{"compound": "MnSnBr₄", "space_group": "C2/m, no. 12", "method": "r2SCAN+U+rVV10", "in-plane electron mass [m_e]": 0.43, "electron density-of-states effective mass [m_e]": 1.3, "conduction-band effective DOS at 300 K [cm⁻³]": 3.6e+19, "energy separation to the next conduction band of the same spin [eV]": 0.33, "effective mass (holes) [m_e]": 0.78, "in-plane hole mass [m_e]": 0.65}
{"compound": "NiBrCl", "space_group": "Pmn21", "method": "r2SCAN+U+rVV10", "in-plane electron mass [m_e]": 3.0, "electron density-of-states effective mass [m_e]": 16, "conduction-band effective DOS at 300 K [cm⁻³]": 1.5e+21, "energy separation to the next conduction band of the same spin [eV]": 0.01, "effective mass (holes) [m_e]": 1.3, "in-plane hole mass [m_e]": 0.85}
{"compound": "Hg₂P₂Se₆", "space_group": "C2/c, no. 15", "method": "r2SCAN+rVV10", "in-plane electron mass [m_e]": 0.35, "electron density-of-states effective mass [m_e]": 0.54, "conduction-band effective DOS at 300 K [cm⁻³]": 1e+19, "gap to the next-higher conduction band [eV]": 0.17, "effective mass (holes) [m_e]": 1.2, "in-plane hole mass [m_e]": 1.1}
{"compound": "Ta₃SBr₇", "space_group": "Cm, no. 8", "method": "r2SCAN+rVV10", "in-plane electron mass [m_e]": 5.3, "electron density-of-states effective mass [m_e]": 3.5, "conduction-band effective DOS at 300 K [cm⁻³]": 1.6e+20, "gap to the next-higher conduction band [eV]": 1.01, "effective mass (holes) [m_e]": 7.4, "in-plane hole mass [m_e]": 6.9}
{"compound": "Pd₂AuF₁₁", "space_group": "Ibam, no. 72", "method": "r2SCAN+rVV10", "in-plane electron mass [m_e]": 7.6, "electron density-of-states effective mass [m_e]": 6.0, "conduction-band effective DOS at 300 K [cm⁻³]": 3.7e+20, "gap to the next-higher conduction band [eV]": 0.00, "effective mass (holes) [m_e]": 10, "in-plane hole mass [m_e]": 11}
{"compound": "AgBiO₂", "space_group": "P2₁/m, no. 11", "method": "r2SCAN+rVV10", "in-plane electron mass [m_e]": 0.55, "electron density-of-states effective mass [m_e]": 0.87, "conduction-band effective DOS at 300 K [cm⁻³]": 2e+19, "gap to the next-higher conduction band [eV]": 0.62, "effective mass (holes) [m_e]": 3.5, "in-plane hole mass [m_e]": 3.3}
{"compound": "InBrF₂", "space_group": "C2/m, no. 12", "method": "r2SCAN+rVV10", "in-plane electron mass [m_e]": 0.43, "electron density-of-states effective mass [m_e]": 0.46, "conduction-band effective DOS at 300 K [cm⁻³]": 7.7e+18, "gap to the next-higher conduction band [eV]": 1.93, "effective mass (holes) [m_e]": 2.7, "in-plane hole mass [m_e]": 3.5}
{"compound": "C₁₈H₆Ag₂N₁₄", "space_group": "P2₁/c, no. 14", "method": "r2SCAN+rVV10", "in-plane electron mass [m_e]": 13, "electron density-of-states effective mass [m_e]": 14, "conduction-band effective DOS at 300 K [cm⁻³]": 1.3e+21, "gap to the next-higher conduction band [eV]": 0.00, "effective mass (holes) [m_e]": 16, "in-plane hole mass [m_e]": 12}
{"compound": "Tl2AgCuS2", "space_group": "Ibam", "method": "r2SCAN+rVV10", "in-plane electron mass [m_e]": 0.18, "electron density-of-states effective mass [m_e]": 0.61, "conduction-band effective DOS at 300 K [cm⁻³]": 1.2e+19, "gap to the next-higher conduction band [eV]": 0.68, "effective mass (holes) [m_e]": 0.77, "in-plane hole mass [m_e]": 0.55}
{"compound": "In₃ZrF₇", "space_group": "P1, no. 1", "method": "r2SCAN+rVV10", "in-plane electron mass [m_e]": 0.66, "electron density-of-states effective mass [m_e]": 1.1, "conduction-band effective DOS at 300 K [cm⁻³]": 2.8e+19, "gap to the next-higher conduction band [eV]": 0.61, "effective mass (holes) [m_e]": 1.2, "in-plane hole mass [m_e]": 1.1}
{"compound": "TlAgTeO₃", "space_group": "Iba2, no. 45", "method": "r2SCAN+rVV10", "in-plane electron mass [m_e]": 0.62, "electron density-of-states effective mass [m_e]": 1.7, "conduction-band effective DOS at 300 K [cm⁻³]": 5.6e+19, "gap to the next-higher conduction band [eV]": 0.12, "effective mass (holes) [m_e]": 4.7, "in-plane hole mass [m_e]": 3.3}
{"compound": "ZnMoPoO6", "space_group": "P21212", "method": "r2SCAN+rVV10", "in-plane electron mass [m_e]": 1.1, "electron density-of-states effective mass [m_e]": 2.7, "conduction-band effective DOS at 300 K [cm⁻³]": 1.1e+20, "gap to the next-higher conduction band [eV]": 0.00, "effective mass (holes) [m_e]": 3.2, "in-plane hole mass [m_e]": 3.2}
{"compound": "C₇H₇N₂NdO₈", "space_group": "P1̄, no. 2", "method": "r2SCAN+rVV10", "in-plane electron mass [m_e]": 8.8, "electron density-of-states effective mass [m_e]": 7.4, "conduction-band effective DOS at 300 K [cm⁻³]": 5e+20, "gap to the next-higher conduction band [eV]": 0.12, "effective mass (holes) [m_e]": 48, "hole DOS mass mdh [m_e]": 16}
{"compound": "Sn₃S₄", "space_group": "C2/m, no. 12", "method": "r2SCAN+rVV10", "in-plane electron mass [m_e]": 0.37, "electron density-of-states effective mass [m_e]": 0.38, "conduction-band effective DOS at 300 K [cm⁻³]": 5.9e+18, "gap to the next-higher conduction band [eV]": 1.81, "effective mass (holes) [m_e]": 0.35, "in-plane hole mass [m_e]": 0.75}
{"compound": "Bi(HSeO₃)(SeO₃)", "space_group": "Cmc2₁, no. 36", "method": "r2SCAN+rVV10", "in-plane electron mass [m_e]": 1.4, "electron density-of-states effective mass [m_e]": 1.9, "conduction-band effective DOS at 300 K [cm⁻³]": 6.7e+19, "gap to the next-higher conduction band [eV]": 0.00, "effective mass (holes) [m_e]": 2.3, "in-plane hole mass [m_e]": 1.9}
{"compound": "ZnV2O2F8", "space_group": "P-1", "method": "r2SCAN+rVV10", "in-plane electron mass [m_e]": 11, "electron density-of-states effective mass [m_e]": 18, "conduction-band effective DOS at 300 K [cm⁻³]": 1.9e+21, "gap to the next-higher conduction band [eV]": 0.00, "effective mass (holes) [m_e]": 5.9, "in-plane hole mass [m_e]": 4.7}